DD-r2SCANH with spin-orbit coupling gives Rb2AgTaS4 (rubidium silver tantalum sulfide) in #70 a bandgap difference (lowest direct − fundamental, DD-r2SCANH) of 0.00 eV.